DFT results

[DFT-PBEsol] FeSi-type RuSi, -0.5% uniaxial strain along [110]: volume = 13 Å3/atom
[r2SCAN+SOC] Zr2HfN (space group C2, No. 5): volume = 18 Å3/atom